{"compound": "theta-Al2O3", "space_group": "C2/m", "system": "Mg replacing Al (Mg(Al)), charge 0, spin 1/2, on the Al site with 6 O at a mean 1.93 Å, about C1 symmetry, nucleus: Al with 4 O at 1.73 to 1.83 Å, 1.83 Å from the atom with the most spin", "method": "DD-PBE0 on HSE06 geometries", "remark": "HSE06, which gave the structure, may spread the hole too far", "quadrupole coupling eQVzz/h of ²⁷Al [MHz]": 10.7, "net spin on the atom (in its Voronoi cell) [electrons]": -0.003}
{"compound": "wurtzite AlN", "space_group": "P6_3mc", "system": "Mg-Mg pair (Mg(Al)–Mg(Al)), charge +1, spin 3/2, about C1 symmetry, nucleus: Al with 4 N at 1.87 to 1.90 Å, 3.75 Å from the atom with the most spin", "method": "PBEsol on HSE06 geometries", "remark": "not a gapped ground state in this method", "quadrupole coupling eQVzz/h of ²⁷Al [MHz]": 3.22, "net spin on the atom (in its Voronoi cell) [electrons]": 0.000}